[HSE06 on r2SCAN geometries] a-InGaZnO4 obtained at a quenching rate of 3 K ps⁻¹, O atom (bonded to 1 In and 2 Ga at 1.84 to 2.24 Å), sample 3, generated by quenching, no defect introduced (remark: such values missed their lab check; a learned potential made the glass): electric quadrupole coupling constant C_Q of the O-17 nucleus = 4.43 MHz